First-principles data

- amorphous In-Ga-Zn oxide (In:Ga:Zn = 1:2:1), O atom (neighbours Ga at 1.83 Å (which has 4 O), Ga at 1.85 Å (4 O), Zn at 1.99 Å (4 O); 3.11 Å from the defect) at an O vacancy (charge +2; the missing O was bonded to 3 Ga; nearest metals Ga at 2.5 Å, Ga at 2.6 Å, Ga at 2.8 Å, Zn at 3.5 Å and Ga at 3.6 Å), 1 eV broadening, energy scale calibrated to ZnO's measured peak: LAK with a full core hole on r2SCAN geometries (remark: such values missed their lab check; a learned potential made the glass; includes a lasting rearrangement of the glass) onset of the O K-edge absorption (where the cross-section reaches 0.25 Mb) 532.29 eV, centroid of the O K-edge absorption (over 528 to 548 eV) 538.54 eV, peak energy of the O K-edge absorption (1st of 4 peaks) 533.6 eV, peak energy of the O K-edge absorption (2nd of 4 peaks) 537.2 eV, peak energy of the O K-edge absorption (3rd of 4 peaks) 540.8 eV, peak energy of the O K-edge absorption (4th of 4 peaks) 543.5 eV
- bare ruthenium(0001), tricarbonyl(trimethylenemethane)ruthenium adsorbed on a full inhibitor layer of trimethoxy(propyl)silane (bound by Si(nPr)(OMe)3 → SiC6H15O3* + ½ H2; 1.9 per nm²), less one molecule per cell,, 1.57 nm² supercell: transition-state theory on optB88-vdW//r2SCAN+rVV10 (remark: not checked against measurements; with estimated vibrations) Arrhenius activation energy of molecular desorption (250 °C) 0.94 eV, log10 of the rate constant of molecular desorption in s⁻¹ (150 °C) 7.0, log10 of the rate constant of molecular desorption in s⁻¹ (250 °C) 9.2, log10 of the rate constant of molecular desorption in s⁻¹ (350 °C) 10.6
- the gas-phase reaction Al(Me-amd)(CH3)2 → Al(Me-amd)(CH3) + CH3, Me-amd: N,N'-dimethylacetamidinate: RPBE//PBE0-D3(BJ) (remark: not checked against measurements) reaction enthalpy at 298 K 312.0 kJ/mol
- Ta ad-cluster of 2 atoms on Mo(110), most stable cluster geometry obtained, surface reaction not included: GGA-PBEsol (remark: the same calculation in r2SCAN+rVV10 missed its lab check) binding energy per atom against isolated adatoms (positive if bound) 0.32 eV, energy to detach one atom as an isolated adatom 0.64 eV, energy per atom relative to the bulk metal 0.90 eV, binding energy per atom against free atoms (positive if bound) 8.03 eV